Calculated properties

When WMo3S4Se4 (space group Pm) is calculated with PBE+D3(BJ), the directionally averaged hole effective mass (harmonic mean) is 0.828 m_e.

When AlB5N6 (space group Amm2) (at 2 GPa) is calculated with GFN1-xTB (tight binding), the volume per atom is 9.5 Å³/atom.

We ran GGA-PBE on ordered Cs0.5K0.5Cl0.5I0.5 (space group R3m) (+2.25% shear strain between [1-100] and [0001]) (remark: without LO-TO splitting) and found that its highest Γ-point phonon frequency is 113 1/cm.

We ran LDA on Rh3Pb2S2 (space group R-3m) and found that its density of states N(E) averaged over approximately EF ± 0.2 eV is 0.524 states/eV per atom.

When NbWS2Se2 (space group P3m1) is calculated with PBE+D3(BJ), the length of lattice vector a is 3.285 Å, the c-axis length is 12.34 Å, the crystal density is 7.182 g/cm³ and the mean nearest-neighbour (NN) spacing is 2.477 Å.

When AuCuSn8 (space group C222) (-3.6% biaxial strain in the (100) plane) is calculated with GGA-PBE, the length of lattice vector a is 6.853 Å, the unit cell dimension b is 11.30 Å, the c-axis length is 6.297 Å, the crystal density is 8.241 g/cm³, the mean nearest-neighbour (NN) spacing is 2.793 Å and the smallest first-neighbour distance of copper is 2.741 Å.

When Na6ZnS4 (space group P63mc) is calculated with r²SCAN+D3(BJ), the effective mass of electrons is 0.30 m_e.

We ran MACE-MPA-0 (machine-learned potential) on ordered Sn0.2Si0.3Ge0.5 (space group I-4m2) (+2.4% biaxial strain in the (001) plane) and found that its strain energy Es is 6.353 meV per atom and its avg. in-plane stress (+ = tension) is 1.672 GPa.